Simulation summary

DFT-r2SCAN predicts that a nearest-neighbor $\mathrm{Be_{Ga}}$–$\mathrm{Zn_{Ga}}$ pair in monoclinic Ga$_2$O$_3$ (in its lowest form at each charge) (remark: the supercell may bias an open shell's anisotropy; not checked against measurements) has a lowest principal value of the elastic dipole tensor for q = -1, E$_F$ = E$_{VBM}$ (positive = expansive) of -5.7 eV, a middle eigenvalue of the elastic dipole tensor, charge state -1, E$_F$ at the valence band maximum (positive for lattice expansion) of -5.3 eV and a P$_1$ in the -1 charge state for E$_F$ = E$_v$ (elastic dipole principal values ordered P$_1$ ≥ P$_2$ ≥ P$_3$, positive for dilatation of the crystal) of -2.2 eV.
DFT-HSE06 gives Si on C's site next to Si on C's site in 4H-SiC (P63mc) (in its lowest form at each charge) (remark: not checked against measurements) a lowest principal value of the elastic dipole tensor for q = +1, E$_F$ = E$_{VBM}$ (positive = expansive) of 28.4 eV, a middle eigenvalue of the elastic dipole tensor, charge state +1, E$_F$ at the valence band maximum (positive for lattice expansion) of 46.8 eV and a P$_1$ in the +1 charge state for E$_F$ = E$_v$ (elastic dipole principal values ordered P$_1$ ≥ P$_2$ ≥ P$_3$, positive for dilatation of the crystal) of 49.3 eV.
DFT-PBEsol gives a nearest-neighbor $\mathrm{Sn_{Sc}}$–$\mathrm{V_{Sc}}$ pair in cubic O$_3$Sc$_2$ (Ia$\bar{3}$) (in the lowest form on its migration path) (remark: a rival form or path lies close; not checked against measurements) a lowest principal value of the elastic dipole tensor for q = -2, E$_F$ = E$_{VBM}$ (positive = expansive) of 6.7 eV, a middle eigenvalue of the elastic dipole tensor, charge state -2, E$_F$ at the valence band maximum (positive for lattice expansion) of 7.0 eV and a P$_1$ in the -2 charge state for E$_F$ = E$_v$ (elastic dipole principal values ordered P$_1$ ≥ P$_2$ ≥ P$_3$, positive for dilatation of the crystal) of 14.6 eV.
DFT-HSE06 gives a nearest-neighbor $\mathrm{Al_{Hf}}$–$\mathrm{W_{Hf}}$ pair in ordered Hf$_{0.5}$Zr$_{0.5}$O$_2$ (Pc) (an ordered alloy, in its lowest form at each charge) (remark: the supercell may bias an open shell's anisotropy; not checked against measurements) a lowest principal value of the elastic dipole tensor for q = -1, E$_F$ = E$_{VBM}$ (positive = expansive) of -10.2 eV, a middle eigenvalue of the elastic dipole tensor, charge state -1, E$_F$ at the valence band maximum (positive for lattice expansion) of -9.2 eV and a P$_1$ in the -1 charge state for E$_F$ = E$_v$ (elastic dipole principal values ordered P$_1$ ≥ P$_2$ ≥ P$_3$, positive for dilatation of the crystal) of -1.6 eV.
DD-r²SCAN predicts that a nearest-neighbor $\mathrm{Si_{Ga}}$–$\mathrm{V_{Ga}}$ pair in AsGa (in its lowest form at each charge) has a lowest principal value of the elastic dipole tensor for q = -2, E$_F$ = E$_{VBM}$ (positive = expansive) of -8.9 eV, a middle eigenvalue of the elastic dipole tensor, charge state -2, E$_F$ at the valence band maximum (positive for lattice expansion) of -8.5 eV and a P$_1$ in the -2 charge state for E$_F$ = E$_v$ (elastic dipole principal values ordered P$_1$ ≥ P$_2$ ≥ P$_3$, positive for dilatation of the crystal) of -7.3 eV.
DFT-HSE06 predicts that a nearest-neighbor $\mathrm{La_{Zr}}$–$\mathrm{Ta_{Zr}}$ pair in baddeleyite (O$_2$Zr) (in its lowest form at each charge) (remark: the supercell may bias an open shell's anisotropy; not checked against measurements) has a lowest principal value of the elastic dipole tensor for q = -1, E$_F$ = E$_{VBM}$ (positive = expansive) of 9.4 eV, a middle eigenvalue of the elastic dipole tensor, charge state -1, E$_F$ at the valence band maximum (positive for lattice expansion) of 14.6 eV and a P$_1$ in the -1 charge state for E$_F$ = E$_v$ (elastic dipole principal values ordered P$_1$ ≥ P$_2$ ≥ P$_3$, positive for dilatation of the crystal) of 19.0 eV.
DFT-r2SCAN gives a nearest-neighbor $\mathrm{V_{Cd}}$–$\mathrm{V_{Cd}}$ pair in CdTe (in its lowest form at each charge) (remark: the pair may not be bound; not checked against measurements) a lowest principal value of the elastic dipole tensor for q = -3, E$_F$ = E$_{VBM}$ (positive = expansive) of -14.9 eV, a middle eigenvalue of the elastic dipole tensor, charge state -3, E$_F$ at the valence band maximum (positive for lattice expansion) of -12.7 eV and a P$_1$ in the -3 charge state for E$_F$ = E$_v$ (elastic dipole principal values ordered P$_1$ ≥ P$_2$ ≥ P$_3$, positive for dilatation of the crystal) of -11.9 eV.
DFT-HSE06 predicts that a nearest-neighbor $\mathrm{Be_{B}}$–$\mathrm{H_{i}}$ pair in cubic BN (in its lowest form at each charge) (remark: the pair may not be bound; not checked against measurements) has a lowest principal value of the elastic dipole tensor for q = -2, E$_F$ = E$_{VBM}$ (positive = expansive) of 15.6 eV, a middle eigenvalue of the elastic dipole tensor, charge state -2, E$_F$ at the valence band maximum (positive for lattice expansion) of 18.9 eV and a P$_1$ in the -2 charge state for E$_F$ = E$_v$ (elastic dipole principal values ordered P$_1$ ≥ P$_2$ ≥ P$_3$, positive for dilatation of the crystal) of 24.7 eV.
DD-r²SCAN gives a nearest-neighbor $\mathrm{W_{Hf}}$–$\mathrm{Y_{Hf}}$ pair in baddeleyite-type HfO$_2$ (in its lowest form at each charge) (remark: the supercell may bias an open shell's anisotropy; not checked against measurements) a lowest eigenvalue of the elastic dipole tensor in charge state 0 (positive for lattice expansion) of 2.1 eV, an intermediate eigenvalue of the elastic dipole tensor in charge state 0 (positive for lattice expansion) of 3.3 eV and a largest eigenvalue of the defect force-dipole tensor at charge 0 (positive when the defect expands the lattice) of 3.6 eV.
DFT-r2SCAN gives a nearest-neighbor $\mathrm{Mg_{Si}}$–$\mathrm{P_{Si}}$ pair in low quartz (O$_2$Si) (in its lowest form at each charge) (remark: not checked against measurements) a lowest principal value of the elastic dipole tensor for q = -1, E$_F$ = E$_{VBM}$ (positive = expansive) of -1.9 eV, a middle eigenvalue of the elastic dipole tensor, charge state -1, E$_F$ at the valence band maximum (positive for lattice expansion) of 0.7 eV and a P$_1$ in the -1 charge state for E$_F$ = E$_v$ (elastic dipole principal values ordered P$_1$ ≥ P$_2$ ≥ P$_3$, positive for dilatation of the crystal) of 7.9 eV.
DFT-r2SCAN gives a nearest-neighbor $\mathrm{Ga_{Ge}}$–$\mathrm{V_{Ge}}$ pair in Ge (in its lowest form at each charge) (remark: the spin is unsure) a lowest principal value of the elastic dipole tensor for q = -1, E$_F$ = E$_{VBM}$ (positive = expansive) of -8.1 eV, a middle eigenvalue of the elastic dipole tensor, charge state -1, E$_F$ at the valence band maximum (positive for lattice expansion) of -4.5 eV and a P$_1$ in the -1 charge state for E$_F$ = E$_v$ (elastic dipole principal values ordered P$_1$ ≥ P$_2$ ≥ P$_3$, positive for dilatation of the crystal) of -4.5 eV.
DFT-r2SCAN gives a nearest-neighbor $\mathrm{Be_{C}}$–$\mathrm{H_{i}}$ pair in C (Fd$\bar{3}$m) (in its lowest form at each charge) a lowest eigenvalue of the elastic dipole tensor in charge state 0 (positive for lattice expansion) of 9.1 eV, an intermediate eigenvalue of the elastic dipole tensor in charge state 0 (positive for lattice expansion) of 21.3 eV and a largest eigenvalue of the defect force-dipole tensor at charge 0 (positive when the defect expands the lattice) of 22.6 eV.
DFT-HSE06 gives a nearest-neighbor $\mathrm{Cd_{In}}$–$\mathrm{V_{P}}$ pair in InP (in its lowest form at each charge) a lowest eigenvalue of the elastic dipole tensor in charge state 0 (positive for lattice expansion) of -9.0 eV, an intermediate eigenvalue of the elastic dipole tensor in charge state 0 (positive for lattice expansion) of -2.5 eV and a largest eigenvalue of the defect force-dipole tensor at charge 0 (positive when the defect expands the lattice) of -1.4 eV.
DFT-r2SCAN predicts that Os on Ga's site in wurtzite GaN (P63mc) (in its lowest form at each charge) (remark: not checked against measurements) has a lowest principal value of the elastic dipole tensor for q = +1, E$_F$ = E$_{VBM}$ (positive = expansive) of 1.7 eV, a middle eigenvalue of the elastic dipole tensor, charge state +1, E$_F$ at the valence band maximum (positive for lattice expansion) of 6.8 eV and a P$_1$ in the +1 charge state for E$_F$ = E$_v$ (elastic dipole principal values ordered P$_1$ ≥ P$_2$ ≥ P$_3$, positive for dilatation of the crystal) of 6.8 eV.
DFT-r2SCAN gives S on O's site next to a vacancy of O in wurtzite BeO (P63mc) (in the lowest form on its migration path) (remark: a rival form or path lies close; not checked against measurements) a lowest principal value of the elastic dipole tensor for q = +2, E$_F$ = E$_{VBM}$ (positive = expansive) of 19.9 eV, a middle eigenvalue of the elastic dipole tensor, charge state +2, E$_F$ at the valence band maximum (positive for lattice expansion) of 22.2 eV and a P$_1$ in the +2 charge state for E$_F$ = E$_v$ (elastic dipole principal values ordered P$_1$ ≥ P$_2$ ≥ P$_3$, positive for dilatation of the crystal) of 31.8 eV.
DFT-r2SCAN gives $\mathrm{Ni_{i}}$ in OZn (in the lowest form on its migration path) (remark: a rival form or path lies close; the supercell may bias an open shell's anisotropy; not checked against measurements) a lowest principal value of the elastic dipole tensor for q = +2, E$_F$ = E$_{VBM}$ (positive = expansive) of 8.2 eV, a middle eigenvalue of the elastic dipole tensor, charge state +2, E$_F$ at the valence band maximum (positive for lattice expansion) of 13.1 eV and a P$_1$ in the +2 charge state for E$_F$ = E$_v$ (elastic dipole principal values ordered P$_1$ ≥ P$_2$ ≥ P$_3$, positive for dilatation of the crystal) of 13.1 eV.